{"formula": "Al5P2As2Sb", "sg": "I-4m2, tetragonal", "xc": "PBEsol", "remark": "without LO-TO splitting", "top zone-centre optical mode [cm-1]": 429}
{"formula": "NaLiCoSnO4", "sg": "P2/m, monoclinic", "xc": "HSE06", "highest Gamma-point phonon wavenumber of the calculated cell [cm-1]": 576.2, "largest local magnetic moment (spin contribution) [μB]": 2.683}
{"formula": "ordered CdS0.25Te0.75", "sg": "I-42m, tetragonal", "xc": "HSE06", "orientationally averaged effective hole mass (harmonic average) [m_e]": 0.254, "polycrystalline shear modulus in the Voigt-Reuss-Hill approximation [GPa]": 15.61, "Hill-averaged Young's modulus [GPa]": 41.84, "stiffness matrix element C11 [GPa]": 56.50, "stiffness matrix element C12 [GPa]": 37.31, "stiffness matrix element C13 [GPa]": 37.33}
{"formula": "AlNbO4", "sg": "F-43m", "xc": "BLYP", "polycrystalline shear modulus in the Voigt-Reuss-Hill approximation [GPa]": 20.44, "Hill-averaged Young's modulus [GPa]": 56.92, "stiffness matrix element C11 [GPa]": 105.6, "stiffness matrix element C12 [GPa]": 79.33, "stiffness matrix element C44 [GPa]": 27.49}